First-principles data

* gas-phase ion-pair dissociation e⁻ + WClBr₄ → WClBr₃⁺ + Br⁻ + e⁻: B2GP-PLYP-D3(BJ)//ωB97X-D3(BJ) (remark: not checked against measurements) thermochemical onset at 0 K 6.72 eV
* gas-phase negative ion formation via e⁻ + SiHI → SiI⁻ + H: CCSD(T)//ωB97X-D3(BJ) (remark: not checked against measurements) thermochemical onset at 0 K 1.52 eV
* the gas-phase dissociative ionization e⁻ + ReO2(OMe) → ReO(OMe) + O⁺ + 2 e⁻: ωB97M-V//ωB97X-D3(BJ) (remark: not checked against measurements) thermochemical onset at 0 K 20.54 eV
* dissociative electron attachment to gas-phase GaH₂Cl yielding Cl⁻ and GaH₂: CCSD(T)//ωB97X-D3(BJ) (remark: not checked against measurements) thermochemical onset at 0 K 1.04 eV
* electron-impact ion-pair formation from gas-phase SbH₂(NH₂) yielding SbH₂⁺ and NH₂⁻: ωB97M-V//ωB97X-D3(BJ) (remark: not checked against measurements) thermochemical onset at 0 K 10.50 eV
* gas-phase negative ion formation via e⁻ + POF₃ → POF₂⁻ + F: PBE0-D3(BJ)//ωB97X-D3(BJ) (remark: not checked against measurements) thermochemical onset at 0 K 2.73 eV
* gas-phase EI fragmentation pathway CF₃CHO + e⁻ → CF₂CHO + F⁺ + 2e⁻, parent molecule: trifluoroacetaldehyde: ωB97M-V//ωB97X-D3(BJ) thermochemical onset at 0 K 22.24 eV
* gas-phase dissociative ionization e⁻ + GeHMe3 → GeMe3 + H⁺ + 2 e⁻: CCSD(T)//ωB97X-D3(BJ) (remark: not checked against measurements) thermochemical onset at 0 K 17.27 eV